a free-standing (111) film of 5 cation layers cut from polar orthorhombic (Pca21) ZrO2, polar axis c, at -1.5% biaxial strain, with 1 × (OH⁻ added on the positive face and H⁺ added on the negative face) per 44 Å² cell by PBEsol on r2SCAN+rVV10 geometries (remark: not checked against measurements) => surface energy (mean of both faces, relative to the equally strained crystal and free H2O at 0 K) 0.84 J/m², energy relative to the bulk monoclinic (P21/c) phase without strain and free H2O at 0 K 297.9 meV per cation, energy of the equally strained crystal that it was cut from relative to the bulk monoclinic (P21/c) phase without strain 63.7 meV per cation, energy change from the bare film (per pair of charges put on the faces, taking up H2O, negative if favorable) -2.257 eV
a free-standing (100) film of 8 cation layers cut from anatase (I41/amd) TiO2, 2×1 cell, with 7 H2O taken up on each face per 72 Å² cell by LDA on r2SCAN+rVV10 geometries (remark: the same calculation in r2SCAN+rVV10 missed its lab check) => surface energy (mean of both faces, relative to the crystal and free H2O at 0 K) -0.98 J/m², energy change from the bare film (per H2O taken up, negative if favorable) -1.207 eV
unsupported 6-cation-layer (011) slab cleaved from ferroelectric o-HfO2 (Pca21), c as polar axis, positive polar surface functionalized with OH⁻ and negative one with H⁺, areal density 1 per 37 Å² each by LDA on r2SCAN+rVV10 geometries (remark: not checked against measurements) => surface energy (mean of both faces, relative to the crystal and free H2O at 0 K) 1.31 J/m², energy relative to the bulk monoclinic (P21/c) phase and free H2O at 0 K 555.2 meV per cation, energy of the crystal that it was cut from relative to the bulk monoclinic (P21/c) phase 48.6 meV per cation, energy change from the bare film (per pair of charges put on the faces, taking up H2O, negative if favorable) -3.612 eV
CoSi2 (space group Fm-3m), (331) surface, outer planes as cut: Co/Si/Si/Co at depths of 0.0/0.3/0.9/1.2 Å by r2SCAN+rVV10//rev-vdW-DF2 (remark: not checked against measurements) => surface energy (at mid-range chemical potentials) 2.75 J/m²
unsupported 4-cation-layer (111) slab cleaved from ferroelectric o-Hf0.5Zr0.5O2 (Pca21), c as the polar axis, Hf layers alternating with Zr layers, 45 Å² surface cell with 4 H2O added to each side and 1 H⁺ removed from the positive side and placed on the negative side by LDA on r2SCAN+rVV10 geometries (remark: not checked against measurements) => surface energy (mean of both faces, relative to the crystal and free H2O at 0 K) -0.73 J/m², energy relative to the bulk monoclinic (P21/c) phase and free H2O at 0 K -216.0 meV per cation, energy of the crystal that it was cut from relative to the bulk monoclinic (P21/c) phase 43.3 meV per cation, energy change from the bare film (per cell, taking up H2O, negative if favorable) -13.003 eV
wurtzite AlN (10-10) slab model (space group P63mc, 3 cation layers, no substrate), unpassivated by HSE06 on r2SCAN+rVV10 geometries (remark: not checked against measurements; it may have no barrier to the lower form; only metastable) => surface energy (mean of both faces) 2.33 J/m², energy relative to the bulk wurtzite (P63mc) phase 748.2 meV per cation, magnitude of the difference between its faces' vacuum levels 0.01 eV
freestanding rutile-type SnO2 (P42/mnm) nanosheet with (100) faces and a thickness of 8 cation layers, unpassivated by PBEsol on r2SCAN+rVV10 geometries (remark: not checked against measurements) => surface energy (mean of both faces) 1.27 J/m², energy relative to the bulk rutile (P42/mnm) phase 300.3 meV per cation, magnitude of the difference between its faces' vacuum levels 0.01 eV
(210)-oriented cubic AlMo3 surface (space group Pm-3n), outer planes as cut: Mo/AlMo4/Mo/Al at depths of 0.0/0.6/1.1/1.7 Å by RPBE//rev-vdW-DF2 (remark: not checked against measurements) => surface energy (at mid-range chemical potentials) 2.77 J/m²
wurtzite GaN (10-10) slab model (space group P63mc, 6 cation layers, no substrate), 2×1 surface unit cell, area 33 Å², NH3 adsorbed on both sides, 1 on each by r2SCAN+rVV10 (remark: not checked against measurements) => surface energy (mean of both faces, relative to the crystal and free NH3 at 0 K) 1.03 J/m², energy relative to the bulk wurtzite (P63mc) phase and free NH3 at 0 K 177.1 meV per cation, energy change from the bare film (per NH3 taken up, negative if favorable) -2.196 eV
free-standing θ-Al2O3(-201) slab (C2/m) with 10 cation layers, indexed with a = 11.8 Å, b = 2.9 Å, c = 5.6 Å, no adsorbates by LDA on r2SCAN+rVV10 geometries (remark: not checked against measurements) => surface energy (mean of both faces) 1.46 J/m², energy relative to the bulk α (corundum, R-3c) phase 314.4 meV per cation, energy of the crystal that it was cut from relative to the bulk α (corundum, R-3c) phase 127.8 meV per cation, magnitude of the difference between its faces' vacuum levels 0.00 eV
freestanding (100)-oriented film of rocksalt MgO (Fm-3m, 8 cation layers thick), 2×2 cell, with 1 × (3 O replaced by 2 N) on each face per 35 Å² cell by LDA on r2SCAN+rVV10 geometries (remark: not checked against measurements) => surface energy (mean of both faces, relative to the crystal and free NH3 and H2O at 0 K) 5.25 J/m², energy relative to the bulk rock salt (Fm-3m) phase and free NH3 and H2O at 0 K 718.3 meV per cation, energy change from the bare film (per 3 O replaced by 2 N, taking up NH3 and giving off H2O, negative if favorable) 8.881 eV, magnitude of the difference between its faces' vacuum levels 0.00 eV
tetragonal vanadium trialuminide (VAl3) (space group I4/mmm), (211)-oriented surface, outer planes as cut: V/Al/Al/Al at depths of 0.0/0.4/0.8/1.2 Å, axes: 3.8 × 3.8 × 8.3 Å by r2SCAN+rVV10//rev-vdW-DF2 (remark: not checked against measurements) => surface energy (at mid-range chemical potentials) 2.45 J/m²
freestanding (110)-oriented cubic fluorite CeO2 (Fm-3m) film 7 cation layers thick, unpassivated by r2SCAN+rVV10 (remark: not checked against measurements) => surface energy (mean of both faces) 1.44 J/m², energy relative to the bulk cubic (fluorite, Fm-3m) phase 534.4 meV per cation, magnitude of the difference between its faces' vacuum levels 0.00 eV
orthorhombic titanium disilicide (TiSi2) (space group Fddd), (113)-oriented surface, outer planes as cut: Si/Si/Si/Ti at depths of 0.0/0.2/0.8/1.0 Å, axes: 4.8 × 8.3 × 8.5 Å by RPBE//rev-vdW-DF2 (remark: not checked against measurements) => surface energy (at mid-range chemical potentials) 1.62 J/m²
tetragonal tantalum trialuminide (Al3Ta) (space group I4/mmm), (103)-oriented surface, outer planes as cut: Ta/Al/Al/Al at depths of 0.0/0.6/1.1/1.7 Å, axes: 3.8 × 3.8 × 8.6 Å by RPBE//rev-vdW-DF2 (remark: not checked against measurements) => surface energy (at mid-range chemical potentials) 2.67 J/m²
free-standing α-Ga2O3(01-12) thin film (corundum, R-3c, 8 cation layers), 3 adsorbed H2O per face per 27 Å² surface unit cell, indices based on a 5.0 × 5.0 × 13.4 Å unit cell by r2SCAN on r2SCAN+rVV10 geometries (remark: the same calculation in r2SCAN+rVV10 missed its lab check) => surface energy (mean of both faces, relative to the crystal and free H2O at 0 K) -0.62 J/m², energy change from the bare film (per H2O taken up, negative if favorable) -1.194 eV
tetragonal pentamolybdenum trisilicide (Mo5Si3) (space group I4/mcm), (110)-oriented surface, outer planes as cut: Mo2Si2/Mo2/Si/Mo2 at depths of 0.0/1.4/2.3/2.4 Å, axes: 9.7 × 9.7 × 4.9 Å by optB88-vdW//rev-vdW-DF2 (remark: not checked against measurements) => surface energy (at mid-range chemical potentials) 2.48 J/m²
cubic scandium trialuminide (Al3Sc) (space group Pm-3m), (211)-oriented surface, outer planes as cut: AlSc/Al2/AlSc/Al2 at depths of 0.0/0.8/1.7/2.5 Å by optB88-vdW//rev-vdW-DF2 (remark: not checked against measurements) => surface energy (at mid-range chemical potentials) 1.46 J/m²
tetragonal moly disilicide (MoSi2) (space group I4/mmm), (102)-oriented surface, outer planes as cut: Mo/Si/Si/Mo at depths of 0.0/0.4/0.8/1.2 Å, axes: 3.2 × 3.2 × 7.9 Å by optB88-vdW//rev-vdW-DF2 (remark: not checked against measurements) => surface energy (at mid-range chemical potentials) 2.86 J/m²
(110)-oriented cubic AlPd surface (space group P213), outer planes as cut: AlPd/Al/Al/AlPd at depths of 0.0/0.7/1.1/1.7 Å by rev-vdW-DF2 (remark: not checked against measurements) => surface energy (at mid-range chemical potentials) 1.91 J/m², surface energy (Al-poor limit) 2.13 J/m², surface energy (Al-rich limit) 1.70 J/m²
Al3Ti (space group I4/mmm), (101) surface, outer planes as cut: Al/Al/Ti/Al at depths of 0.0/0.9/1.8/2.6 Å, axes: 3.8 × 3.8 × 8.6 Å by r2SCAN+rVV10//rev-vdW-DF2 (remark: not checked against measurements) => surface energy (at mid-range chemical potentials) 1.88 J/m²
orthorhombic zirconium disilicide (ZrSi2) (space group Cmcm), (010)-oriented surface, outer planes as cut: Si2/Zr/Si/Si at depths of 0.0/2.1/2.9/4.5 Å, axes: 3.7 × 14.8 × 3.7 Å by rev-vdW-DF2 (remark: not checked against measurements) => surface energy (at mid-range chemical potentials) 2.11 J/m², surface energy (Si-poor limit) 2.17 J/m², surface energy (Si-rich limit) 2.05 J/m²